Task: estimate the r2SCAN meta-GGA result for a (001) slab of tetragonal Mn13Si3 (manganese silicide) (P4mm, No. 99) (terminated by 4 Mn over Mn).
Answer: WF 4.12 eV

Q: What does r2SCAN+rVV10 with HSE06 band edges give for a selenium vacancy (V_Se) in orthorhombic SnSe (Pnma, No. 62) (remark: further charges may be stable)?
A: The ZPL energy for electron capture by the +1 charge state is 0.68 eV, the d_FC (electron capture, initial charge state +1) is 0.44 eV, the average phonon energy for electron capture in charge state +1 is 6 meV, the Huang–Rhys factor (lower bound) for electron capture in the +1 charge state is 77.4 and the configuration-coordinate crossing-point barrier for electron capture by the +1 charge state is 0.03 eV.

Q: What does HSE06 hybrid DFT give for selenium on the phosphorus site (Se_P) in orthorhombic Li3P7 (lithium phosphide) (P2_12_12_1, No. 19) (4a position with (x, y, z) = (0.03, 0.93, 0.23)) (remark: further charges may be stable)?
A: The transition level (-1/+1) above E_v is 1.48 eV and the transition level (-1/+1) below E_c is 1.06 eV.

Q: What does r2SCAN with HSE06 band edges give for a mercury vacancy (V_Hg) in orthorhombic Ag2HgSiS4 (Pmn2_1, No. 31) (at the allowed chemical potentials that minimize its formation energy)?
A: The defect formation energy of the -2 charge state for E_F at the valence band edge is 2.38 eV.

Task: estimate the HSE06 hybrid DFT result for Ga vacancy in GaAl7O12 (R-3) (remark: further charges may be stable).
Answer: spectral width of the emission at T = 300 K (e⁻ capture, initial q = -2) 0.86 eV

Task: estimate the r2SCAN+U result for a random substitutional alloy of VCrO3 (R-3c, No. 167).
Answer: E_mix 9.0 meV per atom, alloy interaction parameter 0.090 eV per shared site, net spin moment m_s 0.00 Bohr magnetons per atom, ρ 5.04 g cm⁻³ and excess volume relative to Vegard's law 0.1 %

Q: What does HSE06 hybrid DFT give for gallium on the hafnium site complexed with gallium on the hafnium site (Ga_Hf–Ga_Hf) in monoclinic HfZrO4 (hafnium zirconium oxide) (Pc, No. 7) (chemically ordered alloy) (remark: the host may rearrange around Ga_Hf–Ga_Hf(0))?
A: The metastable acceptor ionization energy (-1/0) is 2.04 eV and the metastable acceptor level (-1/0) below E_c is 3.54 eV.

Task: estimate the HSE06 hybrid DFT result for lanthanum on the barium site (La_Ba) in orthorhombic Ba2Ge (barium germanide) (Pnma, No. 62) (multiplicity 4, Wyckoff letter c, fractional position 0.15, 0.25, 0.58) (remark: further charges may be stable).
Answer: donor level (0/+1) above E_v 0.31 eV and donor ionization energy (0/+1) 0.00 eV

Q: What does r2SCAN with HSE06 band edges give for a gallium-on-sulfur antisite (Ga_S) in chalcopyrite AgGaS2 (remark: further charges may be stable)?
A: The free-to-bound emission linewidth at 300 K (hole capture in charge state 0) is 0.29 eV.

Q: What does r2SCAN with HSE06 band edges give for chlorine on the oxygen site (Cl_O) in orthorhombic Cs3IO5 (Cmcm, No. 63) (at (x, y, z) = (0.19, 0.75, 0.25), Wyckoff 8g)?
A: The free-to-bound emission linewidth at 300 K (hole capture in charge state -1) is 0.59 eV.

Task: estimate the r2SCAN meta-GGA result for the (021) surface of CuNiS2 (Cmc21) (ending in Cu over S).
Answer: WF 5.56 eV

Task: estimate the r2SCAN with HSE06 band edges result for an oxygen interstitial (O_i) in alpha-LaB3O6 (remark: further charges may be stable).
Answer: acceptor ionization energy (-1/0) 2.05 eV, acceptor level (-1/0) below E_c 5.35 eV, double acceptor level (-2/-1) above E_v 2.29 eV and double acceptor level (-2/-1) below E_c 5.10 eV

Task: estimate the r2SCAN+rVV10 with HSE06 band edges result for carbon on the oxygen site (C_O) in monoclinic V2O3(SeO3)2 (P2_1/c, No. 14) (Wyckoff 4e, x = 0.06, y = 0.54, z = 0.84) (remark: further charges may be stable).
Answer: free-to-bound emission linewidth at 300 K (hole capture in charge state +1) 0.58 eV

Task: estimate the PBE0 result for the hydrogen interstitial complexed with lanthanum on the aluminum site (H_i–La_Al) in corundum (Al2O3).
Answer: complex binding energy (positive if bound) for (La_Al-H_i)⁺² formed from La_Al⁺¹ + H_i⁺¹ 0.11 eV, complex binding energy (positive if bound) for (La_Al-H_i)⁺¹ formed from La_Al⁰ + H_i⁺¹ 0.46 eV and complex binding energy (positive if bound) for (La_Al-H_i)⁻¹ formed from La_Al⁰ + H_i⁻¹ 0.15 eV

Task: estimate the r2SCAN with HSE06 band edges result for aluminum on the magnesium site (Al_Mg) in orthorhombic MgB2C2 (Cmce, No. 64) (8d site (0.15, 0, 0)).
Answer: donor level (0/+1) above E_v 1.84 eV and donor ionization energy (0/+1) 0.05 eV

Task: estimate the r2SCAN meta-GGA result for a (001) slab of orthorhombic intermetallic SrMg2Ir (Cmcm, No. 63) (terminated by Mg over SrIr).
Answer: specific surface energy 0.80 J/m2